DFT results

DFT-PBEsol run on D019 InTi₃ in P6₃/mmc, (0001) face, 9.5 Å thick film finished: density of states within about 0.2 eV of the Fermi energy = 1.676 states/eV per atom
DFT (LDA) run on rhombohedral Si₃C in R3m, (112̄0) face, 9.9 Å thick film finished: density of states within about 0.2 eV of the Fermi energy = 0.301 states/eV per atom
DFT (LDA) run on CaAg in Cmcm, (001) surface, 9.1 Å film finished: density of states within about 0.2 eV of the Fermi energy = 0.571 states/eV per atom
DFT-PBEsol run on cubic ZrN finished: density of states within about 0.2 eV of the Fermi energy = 0.324 states/eV per atom, average electron speed at the Fermi level = 10.42 10⁵ m/s
DFT (LDA) run on trigonal NbTiBa₂S₆ in P3̄m1, (101̄0) face, 11.5 Å thick film finished: density of states within about 0.2 eV of the Fermi energy = 0.108 states/eV per atom
DFT-PBEsol run on orthorhombic Sn in Imma, (100) face, 5.8 Å thick film (remark: doubtful: the k-mesh, or the interpolation on it, may be too coarse) finished: density of states within about 0.2 eV of the Fermi energy = 0.690 states/eV per atom
optB86b-vdW run on hexagonal Cd₃Sc in P6₃/mmc finished: density of states within about 0.2 eV of the Fermi energy = 0.609 states/eV per atom
DFT-PBE run on In2CuIrSn2 in R-3m finished: density of states within about 0.2 eV of the Fermi energy = 0.462 states/eV per atom
DFT-PBE run on orthorhombic PdPtSi₂ in Pmc2₁ finished: density of states within about 0.2 eV of the Fermi energy = 0.240 states/eV per atom
DFT (LDA) run on monoclinic NiCo₃Si₂ in P2₁/m, (010) face, 3.7 Å thick film finished: density of states within about 0.2 eV of the Fermi energy = 1.527 states/eV per atom
PW91 run on TiSi in Cmmm, (010) surface, 8.4 Å film finished: density of states within about 0.2 eV of the Fermi energy = 0.866 states/eV per atom
DFT (LDA) run on Hf2ZrTi2N5 in Imm2, (010) surface, 8.8 Å film finished: density of states within about 0.2 eV of the Fermi energy = 0.447 states/eV per atom
AM05 run on orthorhombic SiC in Ama2 finished: density of states within about 0.2 eV of the Fermi energy = 0.190 states/eV per atom
DFT (LDA) run on rhombohedral PdFe in R3̄m, (112̄0) face, 5.4 Å thick film finished: density of states within about 0.2 eV of the Fermi energy = 0.895 states/eV per atom, spin polarization around the Fermi energy = -69.23 %, largest local spin magnetic moment μ_spin = 3.054 μB
DFT-PBEsol run on FeSi-type RhGe, (001) face, 9.7 Å thick film finished: density of states within about 0.2 eV of the Fermi energy = 0.546 states/eV per atom
rev-vdW-DF2 run on tetragonal Nb₄N₅ in I4/m, (001) face, 8.6 Å thick film finished: density of states within about 0.2 eV of the Fermi energy = 0.376 states/eV per atom
DFT-PBE run on orthorhombic ordered Hf₀.₈Zr₀.₂N in Immm, (010) face, 6.8 Å thick film finished: density of states within about 0.2 eV of the Fermi energy = 0.385 states/eV per atom
DFT-r2SCAN run on monoclinic PtCoGeSi in P2₁ finished: density of states within about 0.2 eV of the Fermi energy = 0.474 states/eV per atom
DFT-PBE run on Nb3CN2 in Immm, (010) surface, 6.6 Å film finished: density of states within about 0.2 eV of the Fermi energy = 0.634 states/eV per atom
DFT-PBE run on Cr2NCl in P3m1, (11-20) surface, 6.3 Å film (remark: doubtful) finished: density of states within about 0.2 eV of the Fermi energy = 0.790 states/eV per atom
vdW-DF-C09 run on TaN in P63/mmc, (10-10) surface, 5.0 Å film finished: density of states within about 0.2 eV of the Fermi energy = 0.598 states/eV per atom
DFT (LDA) run on rhombohedral GaZnPtBa in R3m finished: density of states within about 0.2 eV of the Fermi energy = 0.493 states/eV per atom, average electron speed at the Fermi level = 5.491 10⁵ m/s
DFT-PBE run on trigonal MoTiN₂ in P3̄m1, (101̄0) face, 9.8 Å thick film finished: density of states within about 0.2 eV of the Fermi energy = 0.441 states/eV per atom
DFT-PBE run on orthorhombic ordered TaAs₀.₅P₀.₅ in Imm2, (010) face, 10.2 Å thick film finished: density of states within about 0.2 eV of the Fermi energy = 0.517 states/eV per atom
vdW-DF2 run on TiC, film, in (001) orientation,, around 11 angstroms thick, outermost titanium swapped out for zirconium finished: density of states within about 0.2 eV of the Fermi energy = 0.223 states/eV per atom
DFT-r2SCAN run on orthorhombic Nb₂TaC₃ in Immm, (010) face, 4.5 Å thick film (remark: doubtful: the k-mesh, or the interpolation on it, may be too coarse) finished: density of states within about 0.2 eV of the Fermi energy = 0.341 states/eV per atom
DFT-PBE run on orthorhombic Al₄ZnAg₂Pd in Amm2 finished: density of states within about 0.2 eV of the Fermi energy = 0.237 states/eV per atom
DFT-PBEsol run on Nb2N3 in P-3m1, (10-10) surface, 10.4 Å film finished: density of states within about 0.2 eV of the Fermi energy = 0.305 states/eV per atom
rev-vdW-DF2 run on monoclinic MoWNbS₆ in Cm, isolated sheet, 2 layers thick finished: density of states within about 0.2 eV of the Fermi energy = 0.388 states/eV per atom
DFT-PBEsol run on B2 ScRu in Pm-3m, (110) surface, 9.1 Å film finished: density of states within about 0.2 eV of the Fermi energy = 0.989 states/eV per atom
DFT-PBEsol run on monoclinic Mo₂WTa₂ in C2/m, (100) face, 6.5 Å thick film finished: density of states within about 0.2 eV of the Fermi energy = 1.188 states/eV per atom
DFT (LDA) run on Ru, (10-10) film, about 12 Å thick finished: density of states within about 0.2 eV of the Fermi energy = 1.140 states/eV per atom